reaction Mo(PhEt)2(g) + 2 chd(g) → Mo(s) + 2 cyclo[C(CHCH2)CHCHCHCHCH](g) + 2 cyclo[CH2CH2CH2CH2CHCH](g), PhEt: ethylbenzene, chd: 1,3-cyclohexadiene; rev-vdW-DF2 (remark: this method missed its lab check, putting depositions too far uphill); electronic energy change of the reaction, ΔE -1.18 eV; Gibbs reaction energy at 200 °C, all gases at 1 bar each -2.10 eV; Gibbs reaction energy at 300 °C, all gases at 1 bar each -2.29 eV; Gibbs reaction energy at 400 °C, all gases at 1 bar each -2.48 eV
the reaction AlH3(N(CH3)3)(g) + 1/2 [RhCl(CO)2]2(g) → Rh(s) + AlCl(g) + N(CH3)3(g) + 2 CO(g) + 3/2 H2(g); rev-vdW-DF2 (remark: this method missed its lab check, putting depositions too far uphill); electronic energy change of the reaction, ΔE 2.00 eV; Gibbs reaction energy at 200 °C, all gases at 1 bar each -0.81 eV; Gibbs reaction energy at 300 °C, all gases at 1 bar each -1.34 eV; Gibbs reaction energy at 400 °C, all gases at 1 bar each -1.88 eV
reaction TiBr4(g) + 13/2 [Al(CH3)2Cl]2(g) + 13/2 H2(g) → Al3Ti(s) + 26/3 Al(CH3)3(g) + 4/3 AlBr3(g) + 13 HCl(g); RPBE//rev-vdW-DF2 (remark: this method missed its lab check, putting depositions too far uphill); electronic energy change of the reaction, ΔE 20.38 eV; Gibbs reaction energy at 200 °C, all gases at 1 bar each 12.77 eV; Gibbs reaction energy at 300 °C, all gases at 1 bar each 11.29 eV; Gibbs reaction energy at 400 °C, all gases at 1 bar each 9.84 eV
the reaction 3/2 RhSi(s) + SiH2Cl2(g) → 1/2 Rh3Si4(s) + 1/2 SiCl4(g) + H2(g); r2SCAN+rVV10//rev-vdW-DF2 (remark: not checked against measurements); electronic energy change of the reaction, ΔE -0.13 eV; Gibbs reaction energy at 200 °C, all gases at 1 bar each -0.31 eV; Gibbs reaction energy at 300 °C, all gases at 1 bar each -0.34 eV; Gibbs reaction energy at 400 °C, all gases at 1 bar each -0.37 eV
the reaction 1/2 [RuF5]2(g) + 5/2 HCOOH(g) → Ru(s) + 5/2 CO2(g) + 5 HF(g); rev-vdW-DF2 (remark: this method missed its lab check, putting depositions too far uphill); electronic energy change of the reaction, ΔE -3.44 eV; Gibbs reaction energy at 200 °C, all gases at 1 bar each -6.45 eV; Gibbs reaction energy at 300 °C, all gases at 1 bar each -7.04 eV; Gibbs reaction energy at 400 °C, all gases at 1 bar each -7.62 eV
reaction Co(CO)3(NO)(g) + 2 SiH3N(CH3)2(g) → CoSi2(s) + 2 CH3NCH2(g) + 3 CO(g) + 4 H2(g) + NO(g); optB88-vdW//rev-vdW-DF2 (remark: this method missed its lab check, putting depositions too far uphill); electronic energy change of the reaction, ΔE 5.23 eV; Gibbs reaction energy at 200 °C, all gases at 1 bar each 0.32 eV; Gibbs reaction energy at 300 °C, all gases at 1 bar each -0.56 eV; Gibbs reaction energy at 400 °C, all gases at 1 bar each -1.45 eV
the reaction Rh(C2H4)2Cp(g) → Rh(s) + 23/4 C(s) + 13/4 CH4(g); optB88-vdW//rev-vdW-DF2 (remark: this method missed its lab check, putting depositions too far uphill); electronic energy change of the reaction, ΔE -4.82 eV; Gibbs reaction energy at 200 °C, all gases at 1 bar each -6.10 eV; Gibbs reaction energy at 300 °C, all gases at 1 bar each -6.34 eV; Gibbs reaction energy at 400 °C, all gases at 1 bar each -6.57 eV
the reaction MoF5(g) + 13/4 SiH3Cl(g) → MoSi2(s) + 5/4 SiF4(g) + 13/4 H2(g) + 13/4 HCl(g); r2SCAN+rVV10//rev-vdW-DF2 (remark: this method missed its lab check, putting depositions too far uphill); electronic energy change of the reaction, ΔE -5.34 eV; Gibbs reaction energy at 200 °C, all gases at 1 bar each -6.89 eV; Gibbs reaction energy at 300 °C, all gases at 1 bar each -7.19 eV; Gibbs reaction energy at 400 °C, all gases at 1 bar each -7.49 eV